Computed values

[G₀W₀@r2SCAN] defect chalcopyrite CdGa2Te4 (I-4): lowest direct Eg^QP (G0W0 from r2SCAN) = 2.27 eV, energy of the minimum direct gap above Eg in r²SCAN-based G₀W₀ = 0.00 eV